r²SCAN gives cubic perovskite caesium cadmium chloride a shear modulus of 17 GPa and a Young's modulus of 44 GPa.